Calculated properties

Within r²SCAN+rVV10, the reaction P-O + NH3 → P-NH2 + H-O of one molecule with one P-O bond in BPSG oxide with atomic ratios B/Si = 3/14 and P/Si = 2/14 (simulation cell Si28B6P4O75) (one site selected for low TS energy, d(P–O) = 1.56 Å, ∠P–O–B = 110°, attacked P with 4 O neighbors, leaving O with 1 B and 1 P) (remark: the glass is a bond-switching model; other bonds change too; includes a lasting rearrangement of the glass) is found to have a ZPVE contribution to the reactant-complex energy (w.r.t. the infinitely separated molecule and glass) of 0.14 eV and a ZPE correction to the reaction energy (from the gas-phase molecule and pristine glass) of 0.10 eV.

The reaction Si-O + HCl → Si-Cl + H-O of one molecule with one Si-O bond in organosilicate glass (SiCOH) with two methyl groups to three Si (modelled as Si27C18O45H54) (at one 1.65 Å bond picked for a low transition state, with the attacked Si bonded to 3 O and 1 C, and the leaving O to 2 Si at an angle of 127° to the bond) was studied in r²SCAN+rVV10 (remark: the glass is a bond-switching model), where its ZPVE contribution to the reactant-complex energy (w.r.t. the infinitely separated molecule and glass) equals 0.06 eV and its ZPE correction to the reaction energy (from the gas-phase molecule and pristine glass) equals 0.12 eV.

Within r²SCAN+rVV10, the reaction Si-CH3 + HCl → Si-Cl + CH4 of one molecule with one Si-CH3 bond in OSG (SiCOH) with one methyl group per Si atom (modeled as Si22C22O33H66) (a single 1.85 Å bond, picked for its low product energy, between the attacked Si (bound to 2 O, 2 C) and the leaving C (bound to 3 H, 1 Si, angles to the bond 110°, 111°, 112°)) (remark: the glass is a bond-switching model) is found to have a ZPVE contribution to the reactant-complex energy (w.r.t. the infinitely separated molecule and glass) of 0.06 eV, a zero-point vibrational energy (ZPVE) correction to the saddle-point energy relative to the free molecule and the gas-free glass of 0.06 eV and a ZPE of products minus ZPE of reactants (free gas and empty glass as reactants, by-product removed to the gas phase) of 0.08 eV.

The reaction Si-CH3 + HBr → Si-Br + CH4 of one molecule with one Si-CH3 bond in a-SiCN:H with 39 at.% H (modeled as Si36N22C28H54) (one representative site, d(Si–C) = 1.86 Å, attacked Si bound to 2 N + 2 C, leaving C to 3 H + 1 Si, ∠Si–C–X = 110°, 111°, 112°) was studied in r²SCAN+rVV10 (remark: the glass is a bond-switching model), where its ZPVE contribution to the reactant-complex energy (w.r.t. the infinitely separated molecule and glass) equals 0.05 eV, its zero-point vibrational energy (ZPVE) correction to the saddle-point energy relative to the free molecule and the gas-free glass equals 0.09 eV and its ZPE of products minus ZPE of reactants (free gas and empty glass as reactants, by-product removed to the gas phase) equals 0.09 eV.

Within r²SCAN+rVV10, the reaction B-N + HF → B-F + H-N of one molecule with one B-N bond in amorphous SiBCN with 8% H (modelled as Si28B24N54C8H10) (at one 1.51 Å bond picked as typical, with the attacked B bonded to 2 N and 1 C, and the leaving N to 1 B and 2 Si at angles of 124° and 140° to the bond) (remark: the glass is a bond-switching model; this glass's gap and easiest reactions may be those of defects) is found to have a ZPVE contribution to the reactant-complex energy (w.r.t. the infinitely separated molecule and glass) of 0.08 eV.

The reaction Si-C + NH3 → Si-NH2 + H-C of one molecule with one Si-C bond in hydrogenated amorphous silicon carbonitride (SiCN:H) with 21% H (modelled as Si46N32C26H28) (at one 1.9 Å bond picked as typical, with the attacked Si bonded to 2 N and 2 C, and the leaving C to 2 H and 2 Si at angles of 107°, 110° and 112° to the bond) was studied in r²SCAN+rVV10 (remark: the glass is a bond-switching model; other bonds change too; this glass's gap and easiest reactions may be those of defects), where its ZPVE contribution to the reactant-complex energy (w.r.t. the infinitely separated molecule and glass) equals 0.19 eV.

The reaction Si-O + H2 → Si-H + H-O of one molecule with one Si-O bond in FSG (SiOF) with 7 at.% F (modeled as Si36F8O68) (attack at the Si of one SiO4 unit, 1.63 Å bond picked for low final-state energy, leaving O shared by 2 Si with a bridging angle of 123°) was studied in r²SCAN+rVV10 (remark: the glass is a bond-switching model), where its ZPVE contribution to the reactant-complex energy (w.r.t. the infinitely separated molecule and glass) equals 0.08 eV, its zero-point vibrational energy (ZPVE) correction to the saddle-point energy relative to the free molecule and the gas-free glass equals 0.11 eV and its ZPE correction to the reaction energy (from the gas-phase molecule and pristine glass) equals 0.25 eV.

Within r²SCAN+rVV10, the reaction Si-H + H2 → Si-H + H2 of one molecule with one Si-H bond in SiN:H (amorphous, H content 20 at.%, model Si44N62H26) (one 1.47 Å bond chosen for a low-energy final state, first coordination shell 1 H + 3 N around the attacked Si and 1 Si around the leaving H) (remark: the glass is a bond-switching model) is found to have a ZPVE contribution to the reactant-complex energy (w.r.t. the infinitely separated molecule and glass) of 0.04 eV.